Simulation summary

At the PET-OMat-S (machine-learned potential) level, W4Nb (C2/m) shows a lowest zone-centre optic mode frequency (negative when imaginary) of 127.6 cm^-1.